Calculated properties

NiAl (Pm-3m), step along [001] on the (110) surface, unreconstructed, one layer high, from the vicinal (210) surface with terraces 6.1 Å wide, lowest-energy edge termination in PBEsol at midway chemical potentials, whose least coordinated atom is Al with 8 neighbours, with 0.5 more Al atoms per period than the crystal and its terraces would have, for the Al atom with 8 neighbours within 2.98 Å by DFT-PBEsol -> outward displacement from the bulk site (normal to the vicinal surface) -0.07 Å, mean change in its bond lengths from the bulk -1.3 %
Co1 Si2, loosely packed step along the [11-2] direction on the (111) facet, fluorite structure, unreconstructed, terrace ending in a whole Si-Co-Si layer, one layer high, from the vicinal (375) surface with terraces 9.4 Å wide, second lowest-energy edge termination in PBEsol at midway chemical potentials, whose least coordinated atom is Si with 5 neighbours, stoichiometric, mean over the Si atoms with 7 neighbours within 2.76 Å by DFT-PBEsol -> outward displacement from the bulk site (normal to the vicinal surface) -0.03 Å, mean change in its bond lengths from the bulk -1.0 %
Al1 Ru1 (Pm-3m), surface step with line direction [1-10] on the (110) plane, unreconstructed monolayer-high step on vicinal (5 5 -1) with 14.9 Å wide terraces, second most favorable edge termination in PBEsol at the midpoint of the chemical potential range, 7-fold Ru as its least coordinated atom, Al-deficient by 0.5 atoms per step repeat compared with bulk plus terraces, average for 10-fold coordinated Al with a 3.09 Å bond cutoff by DFT-PBEsol -> outward displacement from the bulk site (normal to the vicinal surface) -0.02 Å, mean change in its bond lengths from the bulk -0.5 %
Si2 W1, surface step with line direction [001] on the (110) plane, C11b structure, unreconstructed, one layer high, from the vicinal (310) surface with terraces 4.5 Å wide, mean over the Si atoms with 6 neighbours within 3.13 Å by DFT-PBEsol -> outward displacement from the bulk site (normal to the vicinal surface) -0.02 Å, mean change in its bond lengths from the bulk -0.3 %